Within N12, a substitutional As impurity at the N site (As_N) (site 2 of 4) in Zr₇C₃N₄ [Cm] (1/12 substitution) is found to have a DOS within ~0.4 eV of E_F of 0.258 states/eV per atom.
Within optB88-vdW, P substituting for As in Pt5ZnAs [P4/mmm] (1 in 4) (remark: doubtful: it includes the strain energy of another functional's geometry) is found to have an energy of substitution of -0.58 eV.
The (100) surface of Ta2SnSe4 [Imm2] (5.1 Å film) was studied in DFT (r2SCAN), where its workfunction equals 4.58 eV.
Within hybrid DFT (HSE06), a neutral K-on-In antisite in K2NaInAs2 [C2/c] (24-atom cell) (remark: doubtful) is found to have a total spin magnetic moment of the cell of 2 μ_B.
Within hybrid DFT (HSE06), a substitutional C impurity at the N site (C_N) in Mn₂PdN [C2/m] (1/8 substitution) is found to have a total spin magnetic moment of the cell of 0.579 μ_B and a largest local magnetic moment (spin contribution) of 3.648 μ_B.
Sc₂Mo₂C₃ [C2/m] was studied in OFR2, where its DOS within ~0.2 eV of E_F equals 0.369 states/eV per atom.
A substitutional Hg impurity at the Ga site (Hg_Ga) (site 4 of 5) in ordered Ga₀.₆₂₅Al₀.₃₇₅As₀.₅Sb₀.₅ [Cm] (10% Hg-doped) was studied in DFT (r2SCAN), where its length of lattice vector a equals 27.66 Å, its unit cell dimension b equals 4.157 Å, its c lattice constant equals 7.276 Å, its doped-site bond distance d_avg, averaged over the 4 nearest neighbours equals 2.715 Å and its atomic volume change ΔΩ/Ω_0 equals 0.788 %.
Within r²SCAN+rVV10, HgMnO₃ [R3̄] is found to have a largest local magnetic moment (spin contribution) of 2.612 μ_B.
ordered Mo₀.₂₅W₀.₇₅Pt₂ [C2/m] was studied in DFT (PBEsol), where its DOS within ~0.4 eV of E_F equals 0.526 states/eV per atom and its ΔH_mix relative to WPt₂ (Immm) and MoPt₂ (Immm) equals -1.083 meV atom⁻¹.
A substitutional Ir impurity at the Co site (Ir_Co) (6-fold site) in Hf₄Co₇Ge₆ [Im3̄m] (1/14 substitution) was studied in r²SCAN+rVV10, where its energy of substitution equals -1.07 eV.
A substitutional Ca impurity at the Ta site (Ca_Ta) in TaMoN [P4/nmm] (1/8 substitution) was studied in DFT (r2SCAN), where its length of lattice vector a equals 3.102 Å, its c lattice constant equals 7.814 Å, its doped-site bond distance d_avg, averaged over the 5 nearest neighbours equals 2.305 Å and its atomic volume change ΔΩ/Ω_0 equals 1.609 %.
A neutral vacant Cr site (Va_Cr) (next to 8 Cr) in VCr₅ [Cmmm] (24-atom supercell) was studied in LDA (VWN), where its DOS within ~0.4 eV of E_F equals 0.817 states/eV per atom.
A neutral vacant Ni site (Va_Ni) (site 1 of 4) in Sc₃Ni₈In [R3m] (36-atom supercell) was studied in hybrid DFT (HSE06), where its DOS within ~0.4 eV of E_F equals 0.515 states/eV per atom.
Within DFT (r2SCAN), a neutral vacant Sb site (Va_Sb) (site 2 of 5) in ordered In₀.₆Al₀.₄Sb [Cm] (supercell size: 30 atoms, reference: pure elements) (remark: doubtful) is found to have a formation energy of 2.59 eV.
a RbKMgH₄(100) slab [I4mm] (d_slab = 4.1 Å) was studied in sX-LDA, where its theoretical direct band gap equals 3.201 eV.
Within mBEEF, MgY₂Ni [P4/mmm] is found to have a DOS within ~0.4 eV of E_F of 0.707 states/eV per atom.
Ti substituting for Sn in alpha-SnO [P4/nmm] (1 in 16) was studied in hybrid DFT (HSE06) (remark: doubtful: the k-mesh, or the interpolation on it, may be too coarse), where its total spin magnetic moment of the cell equals 0.500 μ_B.
CuAu₃Ag₂Zn₈ [Pm] was studied in PET-OMat-S (machine-learned potential), where its VRH shear modulus G equals 19.65 GPa, its polycrystalline Young's modulus (Hill) equals 54.75 GPa, its ω_max(Γ) of the simulation cell equals 199.9 cm⁻¹, its Poisson's ratio (Voigt–Reuss–Hill average) equals 0.393, its longitudinal acoustic velocity (polycrystalline average) equals 3.364 km/s and its v_t (polycrystal) equals 1.411 km/s.
A neutral vacant Cu site (Va_Cu) (site 3 of 3) in Cu₅As₂O₁₀ [P1̄] (34-atom supercell) was studied in DFT (r2SCAN), where its total spin magnetic moment of the cell equals 6.999 μ_B and its largest local magnetic moment (spin contribution) equals 0.716 μ_B.
Within HISS, a KLiS(100) slab [P4/nmm] (d_slab = 17.1 Å) is found to have a theoretical direct band gap of 3.841 eV.
Ni₂AsPO₈ [Imm2] was studied in DFT (PBEsol), where its net spin moment equals 0.17 μB per atom.
an AgCu₂Sn₄(101̄1) slab [R3̄m] (d_slab = 3.7 Å) was studied in PET-MAD-S 1.6 (machine-learned potential), where its surface formation energy equals 0.55 J m⁻².
In₃Al₂GaP₆ [Cm] was studied in DFT (PBEsol), where its bulk modulus K equals 76 GPa.
a RhPt₂Ga₂(101̄1) slab [P3̄m1] (d_slab = 8.8 Å) was studied in DFT (r2SCAN), where its DOS within ~0.2 eV of E_F equals 0.470 states/eV per atom.